Calculated properties

- H at an interstitial site in amorphous In-Ga-Zn oxide (In:Ga:Zn = 1:4:1 at. ratio), 174-atom model no. 3: HSE06 (remark: a learned potential made the glass; not checked against measurements; the RPA puts such levels lower in energy) transition level below conduction band (+1/-1, between each charge's most stable site, counting only the hydride at -1) -0.27 eV, transition level below conduction band (+1/-1, between each charge's most stable site) -0.18 eV
- a-In-Zn-O (In:Zn = 1:3) containing an H_i defect, average over sites: HSE06 (remark: a learned potential made the glass; not checked against measurements; the RPA puts such levels lower in energy; some of its traps are shallow in r2SCAN, and may ionise in a larger cell) transition level below conduction band (+1/-1) -0.99 eV, transition level below conduction band (+1/-1, after any downhill hop at each charge) -0.97 eV, transition level below conduction band (+1/-1, counting only the hydride at -1) -1.10 eV
- an interstitial O2 molecule in amorphous In-Ga-Zn oxide (In:Ga:Zn = 4:1:1), at a site beside a void where it rests at charge 0 as a triplet O2 molecule, with O bonded to no metal, and O bonded to no metal: r2SCAN (remark: a learned potential made the glass; not checked against measurements, and a related check on crystals missed; one site in one model) transition level below conduction band (0/-2) 0.40 eV, transition level below conduction band (0/-1) 0.28 eV, transition level below conduction band (-1/-2) 0.53 eV
- a-InGaZnO (In:Ga:Zn = 2:1:1) with one O atom replaced by F, at an O site with original Zn–O bonds of 1.99 and 2.02 Å and In–O bonds of 2.15 and 2.17 Å: HSE06 (remark: a learned potential made the glass; not checked against measurements; one site in one model; includes a lasting rearrangement of the glass) transition level below conduction band (+1/-1) -0.24 eV
- N on O's site in amorphous In-Ga-Zn oxide (In:Ga:Zn = 1:3:2), at an O site originally bonded to Ga at 1.82 Å, Zn at 1.99 Å, Zn at 2.00 Å, Zn at 2.02 Å: HSE06 (relaxed in HSE06) (remark: a learned potential made the glass; not checked against measurements, and a related check on crystals missed; the RPA puts such levels lower in energy; one site in one model) transition level below conduction band (+1/-1) 1.27 eV
- O at an interstitial site in amorphous In-Ga-Zn oxide (In:Ga:Zn = 10:1:1 at. ratio), site where the 0 charge state forms a peroxide anion, each O coordinated to two In, at 2.18 and 2.26 Å for one O and 2.16 and 2.22 Å for the other: r2SCAN (remark: a learned potential made the glass; not checked against measurements, and a related check on crystals missed; a single hole may be bound too weakly; one site in one model) transition level below conduction band (0/-1) 0.33 eV, transition level below conduction band (-1/-2) 0.53 eV, transition level above valence band (0/-1) 0.70 eV, transition level above valence band (-1/-2) 0.50 eV
- interstitial O in amorphous In-Ga-Zn oxide (In:Ga:Zn = 1:3:6), at a site where it rests at charge 0 as a peroxide ion, with O bonded to Zn at 2.04 Å, In at 2.27 Å, Zn at 2.34 Å, and O bonded to Zn at 1.99 Å, Zn at 2.12 Å: HISS (remark: a learned potential made the glass; not checked against measurements, and a related check on crystals missed; a single hole may be bound too weakly; one site in one model) transition level below conduction band (0/-1) 1.19 eV, transition level below conduction band (-1/-2) 1.78 eV, transition level above valence band (0/-1) 2.24 eV, transition level above valence band (-1/-2) 1.64 eV
- O vacancy capturing one H in amorphous In-Zn-O (In:Zn = 1:5), averaged over 7 sites, each with 4 Zn neighbours: HSE06 (remark: a learned potential made the glass; not checked against measurements; the RPA puts such levels lower in energy; leaves out sites that trap nothing; some of its traps are shallow in r2SCAN, and may ionise in a larger cell) transition level below conduction band (+1/-1) -1.02 eV, transition level below conduction band (+1/-1, after any downhill hop at each charge) -1.06 eV
- N_O in low-density a-InGaZnO4 (5.53 g/cm³), 3-fold O site, pre-defect distances 1.84/1.87 Å to Zn and 2.11 Å to In: HSE06 (relaxed in HSE06) (remark: a learned potential made the glass; not checked against measurements, and a related check on crystals missed; one site in one model; may include the glass's own relaxation; the glass itself moved as HSE06 relaxed it) transition level below conduction band (+1/0) 0.71 eV, transition level below conduction band (0/-1) 0.76 eV, transition level above valence band (+1/-1) 2.04 eV, transition level above valence band (+1/0) 2.06 eV, transition level above valence band (0/-1) 2.01 eV
- vacancy of B beside a vacancy of N in free-standing monolayer h-BN: rev-vdW-DF2 (remark: the conduction band edge is a weakly bound state; such values missed their lab check) transition level below conduction band (+1/0) 5.57 eV, transition level below conduction band (0/-1) 2.18 eV
- interstitial O2 molecule in amorphous In-Ga-Zn oxide (In:Ga:Zn = 4:2:3), at a site beside a void where it rests at charge 0 as a triplet O2 molecule, with O bonded to Zn at 2.35 Å, and O bonded to Zn at 2.41 Å: HISS (remark: a learned potential made the glass; not checked against measurements, and a related check on crystals missed; one site in one model) transition level below conduction band (0/-2) 0.53 eV, transition level below conduction band (0/-1) 0.93 eV, transition level below conduction band (-1/-2) 0.13 eV
- F on O's site in amorphous Ga-Zn oxide (Ga:Zn = 1:1), at an O site originally bonded to Ga at 1.80 Å, Zn at 1.85 Å, Zn at 1.96 Å: DD-PBE0 (remark: a learned potential made the glass; not checked against measurements; one site in one model; the ion has left its site, so it's more like an interstitial near a neutral vacancy; includes a lasting rearrangement of the glass) transition level below conduction band (+1/-1) 0.42 eV
- a-InGaZnO (In:Ga:Zn = 3:2:1) with one O atom replaced by F, fourfold O site in the pristine host, with Ga at 2.00 Å and In at 2.15, 2.17 and 2.23 Å: r2SCAN (remark: a learned potential made the glass; not checked against measurements; one site in one model; includes a lasting rearrangement of the glass) transition level below conduction band (+1/-1) -0.84 eV
- O at an interstitial site in amorphous In-Ga-Zn oxide (In:Ga:Zn = 1:1:2 at. ratio), where the defect of charge 0 is a peroxide species, first O coordinated to Ga at 1.89 and 1.97 Å, second to Zn at 2.10 Å and In at 2.14 Å: DD-PBE0 (remark: a learned potential made the glass; not checked against measurements, and a related check on crystals missed; a single hole may be bound too weakly; one site in one model; includes a lasting rearrangement of the glass) transition level below conduction band (-1/-2) 1.84 eV, transition level above valence band (-1/-2) 1.73 eV
- a-InGaZnO (In:Ga:Zn = 3:1:1) with one O atom replaced by F, 3-fold O site, pre-defect distances 1.85/1.95 Å to Ga and 2.16 Å to In: DD-PBE0 (remark: a learned potential made the glass; not checked against measurements; one site in one model) transition level below conduction band (+1/-1) -1.23 eV
- amorphous Ga-Zn-O (Ga:Zn = 2:1) containing one interstitial O2 molecule, next to a cavity, relaxed structure at charge 0: triplet O2 bound to Zn through one O at 2.34 Å, second O not metal-bound: HISS (remark: a learned potential made the glass; not checked against measurements, and a related check on crystals missed; one site in one model) transition level below conduction band (-1/-2) 0.93 eV
- a-In-Zn-O (In:Zn = 1:1) containing an O_i defect, peroxo site, q = 0 geometry: d(O–Zn) = 1.96 Å, d(O–In) = 2.13 Å, d(O′–Zn) = 1.92 Å, d(O′–In) = 2.35 Å: r2SCAN (remark: a learned potential made the glass; not checked against measurements, and a related check on crystals missed; the RPA puts such levels lower in energy; one site in one model) transition level below conduction band (0/-2) 0.61 eV
- a-InGaZnO (In:Ga:Zn = 1:2:1) with one O atom replaced by F, 3-fold O site, pre-defect distances 1.85/1.86 Å to Ga and 2.22 Å to In: DD-PBE0 (remark: a learned potential made the glass; not checked against measurements; one site in one model) transition level below conduction band (+1/-1) -0.13 eV
- interstitial H in amorphous In-Ga-Zn oxide (In:Ga:Zn = 5:1:6), mean over samples: HSE06 (relaxed in HSE06) (remark: a learned potential made the glass; not checked against measurements; the RPA puts such levels lower in energy; some of its traps are shallow in r2SCAN, and may ionise in a larger cell) transition level below conduction band (+1/-1, between each charge's most stable site) -0.64 eV
- alpha-Al2O3 (R-3c), interstitial Ta: DD-RSH-CAM (remark: a lower state may be missing; the guest may have taken a host atom's site; spin-orbit coupling matters here, and is left out; less sure for a partly filled d or f shell; an unsure finite-size correction; the host's gap may be too wide; this method missed its lab check) transition level below conduction band (+5/+4) 5.75 eV
- a-InGaZnO (In:Ga:Zn = 5:1:3) with one O atom replaced by N, threefold O site in the pristine host, with Ga at 1.79 Å, Zn at 1.88 Å and In at 2.10 Å: HSE06 (remark: a learned potential made the glass; not checked against measurements, and a related check on crystals missed; the RPA puts such levels lower in energy; one site in one model) transition level below conduction band (+1/-1) -0.07 eV
- an interstitial O2 molecule in amorphous In-Zn oxide (In:Zn = 1:2), at a site beside a void where it rests at charge 0 as a triplet O2 molecule, with O bonded to no metal, and O bonded to Zn at 2.34 Å, Zn at 2.44 Å: DD-PBE0 (remark: a learned potential made the glass; not checked against measurements, and a related check on crystals missed; one site in one model; includes a lasting rearrangement of the glass) transition level below conduction band (0/-2) 0.76 eV, transition level below conduction band (0/-1) 0.98 eV
- N on O's site in amorphous In-Zn oxide (In:Zn = 2:1), at an O site originally bonded to In at 2.09 Å, In at 2.22 Å, In at 2.25 Å, Zn at 2.47 Å: HSE06 (remark: a learned potential made the glass; not checked against measurements, and a related check on crystals missed; a single hole may be bound too weakly; one site in one model; includes a lasting rearrangement of the glass) transition level below conduction band (0/-1) 0.96 eV, transition level above valence band (0/-1) 0.92 eV
- substitutional N on the O site in amorphous Ga-Zn-O (Ga:Zn = 5:1), at the oxygen site whose three bonds to gallium measured 1.85, 1.85 and 1.89 Å before defect formation: HSE06 (relaxed in HSE06) (remark: a learned potential made the glass; not checked against measurements, and a related check on crystals missed; the RPA puts such levels lower in energy; one site in one model) transition level below conduction band (+1/-1) 1.26 eV
- amorphous In-Zn-O (In:Zn = 5:1) containing one interstitial O2 molecule, at a site beside a void where it rests at charge 0 as a triplet O2 molecule, with O bonded to In at 2.37 Å, In at 2.44 Å, and O bonded to no metal: HSE06 (relaxed in HSE06) (remark: a learned potential made the glass; not checked against measurements, and a related check on crystals missed; one site in one model; includes a lasting rearrangement of the glass) transition level below conduction band (0/-1) 0.35 eV, transition level below conduction band (-1/-2) -0.27 eV
- a-Ga-Zn-O (Ga:Zn = 1:2) containing an O_i defect, at a site where it rests at charge 0 as a peroxide ion, with O bonded to Zn at 1.97 Å, Ga at 2.21 Å, Zn at 2.24 Å, and O bonded to Zn at 1.93 Å, Zn at 2.00 Å: DD-PBE0 (remark: a learned potential made the glass; not checked against measurements, and a related check on crystals missed; a single hole may be bound too weakly; one site in one model; includes a lasting rearrangement of the glass) transition level below conduction band (-1/-2) 2.06 eV, transition level above valence band (-1/-2) 1.91 eV
- substitutional F on the O site in amorphous In-Ga-O (In:Ga = 1:1), O site with Ga–O = 1.84 Å and In–O = 2.02, 2.21 Å before defect formation: r2SCAN (remark: a learned potential made the glass; not checked against measurements; one site in one model; in a larger cell the conduction band may take its electrons) transition level below conduction band (+1/-1) -0.79 eV
- N_O defect in amorphous In2O3, at the oxygen site whose three bonds to indium measured 2.09, 2.14 and 2.17 Å before defect formation: DD-PBE0 (remark: a learned potential made the glass; not checked against measurements, and a related check on crystals missed; a single hole may be bound too weakly; one site in one model) transition level below conduction band (+1/0) 0.03 eV, transition level below conduction band (0/-1) 0.23 eV, transition level above valence band (+1/0) 2.58 eV, transition level above valence band (0/-1) 2.37 eV
- a-In-Ga-O (In:Ga = 1:5) containing an O_i defect, site where the 0 charge state forms a peroxide anion, each O coordinated to two Ga, at 1.91 and 2.07 Å for one O and 1.98 and 2.29 Å for the other: HSE06 (remark: a learned potential made the glass; not checked against measurements, and a related check on crystals missed; the RPA puts such levels lower in energy; one site in one model) transition level below conduction band (0/-2) 1.13 eV
- substitutional N on the O site in amorphous In-Ga-O (In:Ga = 2:1), 4-fold O site, pre-defect In–O distances 2.12/2.15/2.24/2.26 Å: r2SCAN (remark: a learned potential made the glass; not checked against measurements, and a related check on crystals missed; the RPA puts such levels lower in energy; one site in one model) transition level below conduction band (+1/-1) 0.21 eV
- a-In-Ga-O (In:Ga = 1:2) containing an O_i defect, site whose q = 0 relaxed structure is a peroxide, cation distances 1.97 Å (Ga) and 1.99 Å (Ga) for one O, 2.13 Å (Ga) and 2.23 Å (In) for the other: DD-PBE0 (remark: a learned potential made the glass; not checked against measurements, and a related check on crystals missed; a single hole may be bound too weakly; one site in one model) transition level below conduction band (0/-1) 0.89 eV, transition level below conduction band (-1/-2) 1.96 eV, transition level above valence band (0/-1) 3.10 eV, transition level above valence band (-1/-2) 2.03 eV